DFT results

compound	case	theory	remark	initial-state Ga 1s binding-energy shift (relative to its element's mean in the defect-free film) [eV]	initial-state Ga 1s binding-energy shift (relative to the same atom without the defect) [eV]
non-crystalline InGaZnO4	Ga atom (with a share of the trapped electrons; neighbours O at 1.93, 1.94 and 2.05 Å; nearest metal Zn at 2.70 Å; 1.95 Å from the defect) at an O vacancy holding one H (charge -1; as H on metal; the missing O was bonded to 1 In, 2 Ga and 1 Zn; nearest metals Ga at 2.0 Å, Zn at 2.0 Å, Ga at 2.2 Å, In at 2.4 Å and Zn at 3.3 Å)	r²SCAN	not checked against measurements; a learned potential made the glass; it may ionize in a larger cell; metals trap two of the electrons, and in HSE06 such forms are almost never as stable as charge +1; without the cell's charged background, about 0.2 eV higher per unit of positive charge; with the core hole its sign may differ	0.13	-0.51